[r2SCAN meta-GGA] TiAl (No. 62): mass density = 3.872 g cm⁻³, ⟨d_NN⟩ = 2.728 Å, cell parameter a = 5.236 Å, b-axis length = 4.496 Å, unit-cell parameter c = 5.454 Å, minimum nearest-neighbour distance for Al = 2.728 Å; vs observed: TiAl (P4/mmm): density = 3.8 g/cm³ (stoichiometric binary)
[r2SCAN+SOC] ZnSnBi₂ (No. 122), +1.5% [001] uniaxial strain: DOS within ~0.2 eV of E_F = 0.116 states/eV per atom, elastic strain energy = 0.814 meV atom⁻¹, σ (uniaxial, tension positive) = 0.495 GPa
[PET-MAD-S 1.6 (machine-learned potential)] LaCuSb₂ (No. 129): mean atomic volume = 25 Å³ per atom
[HSE06 hybrid DFT] SrO₃ (No. 41), in the CaO₃ lattice: computed bandgap = 4.6 eV
[DFT (PBEsol)] Y₃PbC (No. 221): ν (Hill average) = 0.199, longitudinal acoustic velocity (polycrystalline average) = 4.910 km/s, transverse sound velocity v_t of the polycrystalline aggregate = 3.011 km/s, Θ_D (elastic) = 348.4 K
[MACE-MPA-0 (machine-learned potential)] Mg₄GeSe₃S₂ (No. 8): heat of formation = -1.1 eV per atom
[MACE-MPA-0 (machine-learned potential)] PtPdCu₂ (No. 225): mean atomic volume = 14 Å³ per atom
[PBEsol+D3(BJ)] Mg3HgS4 (Cmmm): heat of formation = -1.4 eV per atom